Q: What does HSE06 give for interstitial hydrogen near the SiO2-on-Si0.75Ge0.25(110) interface, Si0.75Ge0.25 strained to Si (0.6 Å into the Si0.75Ge0.25 from interface 2, bonded to 1 O at charge +1, bonded to 1 Si at charge -1) (remark: one site in one model; one charge is only metastable; its depth differs with its charge; this method missed its lab check)?
A: The energy of the +1/0 transition level relative to the valence-band edge of Si0.75Ge0.25 is 0.91 eV, the CTL (+1/0) depth below the Si0.75Ge0.25 CBM is -0.01 eV, the thermodynamic transition level ε(+1/0) relative to the valence band maximum of amorphous SiO2 is 4.77 eV and the conduction band minimum of amorphous SiO2 minus the (+1/0) charge transition level is 2.70 eV.

Task: estimate the TASK result for an interstitial H atom close to the interface of HfO2/SiO2 with Si0.75Ge0.25(001) pseudomorphically strained to Si (0.6 Å into the amorphous SiO2 from interface 4, the lower (001) face of Si0.75Ge0.25 against SiO2, bonded to 2 Si at charge +1, bonded to 1 Si at charge -1) (remark: one site in one model; a lower state of another sort isn't counted; its depth differs with its charge; the same calculation in HSE06 missed its lab check).
Answer: energy of the 0/-1 transition level relative to the valence-band edge of Si0.75Ge0.25 0.78 eV

Task: estimate the HSE06 result for V_Si near the interface of a pseudomorphic Si0.75Ge0.25 epilayer on Si(001) (interface 1, 2.1 Å into Si0.75Ge0.25, 4×Si coordination) (remark: one site in one model; one charge is only metastable; a nearby site is lower; a lower state of another sort isn't counted; this method missed its lab check).
Answer: energy of the +2/+1 transition level relative to the valence-band edge of Si0.75Ge0.25 -0.24 eV, CTL (+2/+1) depth below the Si0.75Ge0.25 CBM 1.15 eV, thermodynamic transition level ε(+2/+1) relative to the Si valence band maximum 0.02 eV, (+2/+1) charge transition level below the CBM of Si 1.10 eV, energy of the +1/0 transition level relative to the valence-band edge of Si0.75Ge0.25 -0.21 eV and CTL (+1/0) depth below the Si0.75Ge0.25 CBM 1.12 eV